First-principles data

Task: estimate the r2SCAN result for ScFe2Al10 (Cmcm).
Answer: net magnetization 0.00 μB per atom